Computed values

[DFT-r2SCAN] hexagonal BN, B-on-N antisite paired with Be substituting for B (B_N–Be_B), at the measured lattice, charge +3 (remark: such values missed their lab check, which had only other elements): initial-state B 1s binding-energy shift from the perfect crystal (one atom 1.2 Å from the defect's centre) = 5.43 eV, initial-state B 1s binding-energy shift from the perfect crystal (mean over 2 atoms 2.2 Å from the defect's centre) = 3.37 eV, initial-state B 1s binding-energy shift from the perfect crystal (mean over 2 atoms 2.9 Å from the defect's centre) = 2.95 eV, initial-state B 1s binding-energy shift from the perfect crystal (one atom 3.1 Å from the defect's centre) = 3.14 eV, initial-state B 1s binding-energy shift from the perfect crystal (mean over 2 atoms 3.5 Å from the defect's centre) = 3.04 eV